With r²SCAN+rVV10, we obtain for the etch step (*Ge)(*GeH)GeCl2 + HCl(g) → (*GeH)GeCl3 + *GeH (HCl breaking the Ge-Ge back bond; once the site has reacted with 1 HCl) on (110)-oriented germanium in which every top surface atom carries one H atom (1.36 nm² cell) an interatomic distance between the newly bonded Ge and Cl atoms in the product of 2.17 Å and an interatomic distance between the newly bonded Ge and H atoms in the product of 1.54 Å.